crystal	space group	system	functional	remark	result
LiCaHfNbO6	F-43m	-	DFT-PBEsol	-	calculated minimum direct band gap 2.561 eV
HgZnSeTe	R3m, no. 160	-	MACE-MPA-0 (machine-learned potential)	-	formation enthalpy -0.34 eV/atom
Ta2Nb4AsP5	Imm2	+1.5% biaxial strain in the (001) plane, other dimensions held	DFT-PBEsol	-	nearest-neighbor distance averaged over all atoms 2.543 Å; shortest Nb–X distance (X in the first shell) 2.529 Å; d_max from Nb to its first coordination shell 2.621 Å
BaPbTi2O6	Pmm2	-	DFT-PBEsol	-	mean atomic volume 12.6 Å³/atom
PdCoPt2Si8	R-3m, no. 166	-	MACE-MPA-0 (machine-learned potential)	-	C44 22.03 GPa
V2TiLa4O12	P1, no. 1	-	PBE+U	-	a 5.571 Å; b-axis lattice constant 5.597 Å; unit-cell parameter c 9.325 Å
hafnia	Pca21, no. 29	strained +4.5% in shear between [100] and [010]	DFT-PBE	-	electron effective mass m* 1.81 mₑ
GeBi2S4	-	sheet, lattice fixed to that of GeBi2Se4	DFT-PBEsol	doubtful	workfunction 6.17 eV